* gas-phase reaction Rh(acac)(C2H4)2 + H2 → RhH(C2H4)2 + Hacac, acac: acetylacetonato: r²SCAN-D4//PBE0-D3(BJ) (remark: not checked against measurements) reaction enthalpy at 298 K 135.7 kJ/mol
* methylated amorphous SiO₂ as a model for SiOCH, with 2.8 Si–CH₃ nm⁻² and 1.4 OH nm⁻², reaction OH* + Si(nBu)(OH)3 → C4H11O3Si* + H2O (Si(nBu)(OH)3 = butyltrihydroxysilane), 1.45 nm² supercell, gas pressure 10 Pa: transition-state theory on HSE06-D3(BJ)//r²SCAN+rVV10 (remark: r2SCAN+rVV10 missed its lab check on sticking probabilities; one patch of a glass that a learned potential made; the slab may have a lower form; with estimated vibrations) log10 of the rate constant of the reaction from the adsorbed state in s⁻¹ (250 °C) -1.5